DFT results

compound & space group & system & measured & theory & remark & electron effective mass m* [m0] \\
\hline
O1-NiO$_2$ & - & +1.6% uniaxial strain parallel to [1$\bar{1}$00] & - & HSE06+D3 & doubtful & 0.85 \\
C$_8$H$_6$N$_2$O$_2$S$_4$ & P$\bar{1}$ & under 1.5 GPa pressure & - & HSE06+D3 & - & 0.87 \\
Zn$_6$TeS$_5$ & P31m & - & - & DFT (LDA) & - & 0.16 \\
zircon-type LuVO4 & I41/amd & +3% biaxial strain in the (001) plane & - & hybrid DFT (HSE06) & - & 1.12 \\
rhombohedral BiAlO$_3$ & - & +1.2% uniaxial strain parallel to [11$\bar{2}$0] & - & MS2 & - & 0.36 \\
C14H6Mn2O6 & P-1 & - & - & HSE06+D3 & doubtful & 5.70 \\
BiCrCl6 & C2 & - & - & LAK & - & 2.15 \\
zinc-blende BP & F$\bar{4}$3m & - & electron mass = 0.67 m_e (zincblende, 300 K) & DFT-PBEsol & - & 0.31 \\